First-principles data

Al4Pd5Sc [P4/mmm] was studied in vdW-DF3-opt2, where its mean density of states in a window of roughly ±0.2 eV centred on E_F equals 0.428 states/eV per atom.
Within PBEsol, Al4Nb3 [I4/mmm] is found to have a mean density of states in a window of roughly ±0.2 eV centred on E_F of 0.795 states/eV per atom.
MoK3Te4 [I-43m] was studied in PBEsol, where its mean density of states in a window of roughly ±0.2 eV centred on E_F equals 0.507 states/eV per atom, its degree of spin polarisation around E_F equals 64.47 % and its largest single-site spin moment (m_max) equals 0.686 μB.
TaNb3B4 [Pm-3m] (+0.8% uniaxial strain along [110]) was studied in HSE06, where its mean density of states in a window of roughly ±0.2 eV centred on E_F equals 0.140 states/eV per atom, its strain energy E_s equals 0.874 meV per atom and its uniaxial stress σ (positive in tension) equals 2.931 GPa.
AlGaCuPt [F-43m] was studied in N12, where its mean density of states in a window of roughly ±0.2 eV centred on E_F equals 0.227 states/eV per atom and its mean Fermi velocity ⟨v_F⟩ equals 11.22 10⁵ m/s.
Within r²SCAN, IrCoRu6 [Pm-3] is found to have a mean density of states in a window of roughly ±0.2 eV centred on E_F of 1.092 states/eV per atom, a degree of spin polarisation around E_F of -11.62 % and a largest single-site spin moment (m_max) of 1.804 μB.
CuNi2InSb [P3m1] was studied in vdW-DF-cx, where its mean density of states in a window of roughly ±0.2 eV centred on E_F equals 0.373 states/eV per atom.
Cu5Pd4 [Immm] was studied in r²SCAN, where its mean density of states in a window of roughly ±0.2 eV centred on E_F equals 0.433 states/eV per atom, its Hill shear modulus equals 54.03 GPa, its Hill-averaged Young's modulus equals 146.7 GPa, its ν_H equals 0.358, its polycrystalline longitudinal elastic wave velocity v_l equals 4.829 km/s and its isotropic aggregate V_S equals 2.271 km/s.
Within PBEsol, TaW5 [P4/mmm] (+2% (001) biaxial strain, out-of-plane dimension fixed) is found to have a mean density of states in a window of roughly ±0.2 eV centred on E_F of 0.400 states/eV per atom, a strain energy E_s of 26.37 meV per atom and a mean in-plane stress σ_∥ (positive = tensile) of 12.80 GPa.
Within r²SCAN, TiIr [P4/mmm] (+0.8% uniaxial strain along [110]) is found to have a mean density of states in a window of roughly ±0.2 eV centred on E_F of 0.884 states/eV per atom, a mean Fermi velocity ⟨v_F⟩ of 4.467 10⁵ m/s, a strain energy E_s of 0.656 meV per atom and a uniaxial stress σ (positive in tension) of 1.505 GPa.
IrLa4SeS2 [P2/m] was studied in v2-sregTM, where its mean density of states in a window of roughly ±0.2 eV centred on E_F equals 0.730 states/eV per atom.
titanium [R-3m] (+0.8% [1-100] uniaxial strain) was studied in TM, where its mean density of states in a window of roughly ±0.2 eV centred on E_F equals 1.195 states/eV per atom and its mean Fermi velocity ⟨v_F⟩ equals 2.766 10⁵ m/s.
rhombohedral phosphorus (-3% (0001) biaxial strain, out-of-plane dimension fixed) was studied in MS-B86bl, where its mean density of states in a window of roughly ±0.2 eV centred on E_F equals 0.199 states/eV per atom and its mean Fermi velocity ⟨v_F⟩ equals 7.399 10⁵ m/s.
CrCaF6 [R-3] was studied in PBEsol, where its mean density of states in a window of roughly ±0.2 eV centred on E_F equals 0.942 states/eV per atom, its degree of spin polarisation around E_F equals 100 %, its Hill shear modulus equals 13.19 GPa, its Hill-averaged Young's modulus equals 23.71 GPa, its C11 equals 23.08 GPa and its C12 equals -13.32 GPa.
HfTiNbN3 [P3m1] was studied in WC, where its mean density of states in a window of roughly ±0.2 eV centred on E_F equals 0.380 states/eV per atom.
A15 IrNb3 (+1% [111] uniaxial strain) was studied in WC, where its mean density of states in a window of roughly ±0.2 eV centred on E_F equals 0.663 states/eV per atom.
Ga2Ag2Y [I4/mmm] (at p = 7.5 GPa) was studied in vdW-DF, where its mean density of states in a window of roughly ±0.2 eV centred on E_F equals 0.510 states/eV per atom.
Au4Pb [I4/m] was studied in r²SCAN, where its mean density of states in a window of roughly ±0.2 eV centred on E_F equals 0.301 states/eV per atom.
A15 AuTa3 (+1.2% [110] uniaxial strain) was studied in r²SCAN, where its mean density of states in a window of roughly ±0.2 eV centred on E_F equals 1.370 states/eV per atom, its strain energy E_s equals 0.997 meV per atom and its uniaxial stress σ (positive in tension) equals 1.726 GPa.
Cd4Ni3 [R-3m] was studied in mBEEF, where its mean density of states in a window of roughly ±0.2 eV centred on E_F equals 0.502 states/eV per atom.
Within PBEsol, Al2CoFe4 [R-3m] (remark: doubtful: the average over energy may be far from the value at the Fermi level itself, and can even change the other way) is found to have a mean density of states in a window of roughly ±0.2 eV centred on E_F of 0.885 states/eV per atom.
Within PBEsol, Sc4Sb2GeP [P-3m1] is found to have a mean density of states in a window of roughly ±0.2 eV centred on E_F of 0.343 states/eV per atom, a Hill shear modulus of 37.17 GPa, a Hill-averaged Young's modulus of 96.71 GPa, a C11 of 105.0 GPa, a C12 of 56.10 GPa and a C13 of 72.05 GPa.
AlHf4C2Se [P-6m2] (ε_biax = +1.5% in the (0001) plane) was studied in rSCAN, where its mean density of states in a window of roughly ±0.2 eV centred on E_F equals 0.185 states/eV per atom.
Within HSE06, Ti3RuZn2 [P4/mmm] (+2% uniaxial strain along [001]) is found to have a mean density of states in a window of roughly ±0.2 eV centred on E_F of 0.227 states/eV per atom.